DFT results

| compound | system | method | electronic DOS in a window of about ±0.2 eV centered on the Fermi energy [states/eV per atom] | near-E_F spin polarization [%] | maximum spin magnetic moment on a single atom [μ_B] |
|---|---|---|---|---|---|
| IrRuCl6 | two-dimensional crystal | LDA (VWN) | 0.892 | -84.47 | 0.584 |